* β-Si3N4(0001) with 6.0 NH2 and 6.0 NH per nm², reaction Ta-N-H* + TaCl5 → Ta-N-TaCl4* + HCl (next cycle's ligand exchange; following N-H* + TaCl5 → N-TaCl4* + HCl and then N-TaCl4* + NH3 → N-TaCl3(NH2)* + HCl and then N-TaCl3(NH2)* + NH3 → N-TaCl2(NH2)2* + HCl and then N-TaCl2(NH2)2* + NH3 → N-TaCl(NH2)3* + HCl and then N-TaCl(NH2)3* + NH3 → N-Ta(NH2)4* + HCl; the grafted Ta is bonded to one NH of the surface), 1.50 nm² cell: r2SCAN+rVV10 ΔZPE of adsorption prior to reaction 0.01 eV, ΔZPE (separated reactants → separated products) -0.14 eV
* Si(111) with one H on each top Si atom, etch step (*Si)SiI3 + I(g) → *Si• + SiI4(g) (I• breaking the last Si-Si back bond; once the site has reacted with 2 HI), surface area of 1.15 nm² per cell: r2SCAN+rVV10 (remark: without the halogen atom's spin-orbit coupling) ΔZPE_ads (before reaction) 0.01 eV
* otherwise hydrogen-covered GaN(0001) surface, reaction N2H4(g) + Cl* → N2H3* + HCl(g) (exchange with a surface group; the molecule's H atom bonds to the surface group's Cl atom, and the rest of the molecule stays on the surface) at a surface Ga atom, H on 3 of every 4 surface atoms, including a neighbouring Ga, 1.05 nm² slab cell: r2SCAN+rVV10 zero-point vibrational energy (ZPVE) correction to the adsorption energy of the reactant before it reacts 0.12 eV, ΔZPE of reaction (separated reactants → separated products) -0.08 eV
* I/Ge(100)-(2×1) with I-Ge-Ge-I dimers, etch step (*Ge)2(*GeI)GeI + I2(g) → (*Ge)(*GeI)GeI2 + *GeI (I2 breaking the Ge-Ge back bond), simulation cell of 1.28 nm²: r2SCAN+rVV10 zero-point vibrational energy (ZPVE) correction to the pre-reaction adsorption energy 0.01 eV, zero-point energy difference, product minus isolated reactants 0.02 eV